First-principles data

With PW91, we obtain for trigonal ordered Si$_{0.5}$Ge$_{0.5}$ (P-3m1, trigonal) an atomic volume of 22.0 Å³ per atom.